formula  space group  theory  result
gadolinium platinum aluminum silicide GdPt₂AlSi  No. 129  r²SCAN  Pt–Si nearest-neighbor distance 2.36 Å; Pt–Al nearest-neighbor distance 2.54 Å; Gd–Pt nearest-neighbor distance 3.17 Å
cesium cadmium plutonium sulfide CsCdPuS₃  No. 63  r2SCAN+rVV10  Cd–S nearest-neighbor distance 2.48 Å; Pu–S nearest-neighbor distance 2.82 Å; Cs–S nearest-neighbor distance 3.49 Å
Hf4FeCo  I422  r²SCAN  Hf–Co nearest-neighbor distance 2.68 Å; Hf–Fe nearest-neighbor distance 2.68 Å
Sr2AlRhO6  Fm-3m  r²SCAN  Al–O nearest-neighbor distance 1.89 Å; Rh–O nearest-neighbor distance 1.95 Å; Sr–O nearest-neighbor distance 2.72 Å
strontium vanadium nitride Sr₅VN₅  No. 57  r²SCAN  V–N nearest-neighbor distance 1.81 Å; Sr–N nearest-neighbor distance 2.49 Å
Ti4Pd3Cu2  C2/m  r²SCAN  Ti–Pd nearest-neighbor distance 2.62 Å; Ti–Cu nearest-neighbor distance 2.71 Å
antifluorite Li₅FeO₄  -  r2SCAN+U  Fe–O nearest-neighbor distance 1.88 Å; Li–O nearest-neighbor distance 1.90 Å
Ca-Ni-Ir compound Ca₂NiIr₂  No. 71  r²SCAN  d_NN(Ir–Ir) 2.45 Å; Ni–Ir nearest-neighbor distance 2.53 Å; Ca–Ni nearest-neighbor distance 3.04 Å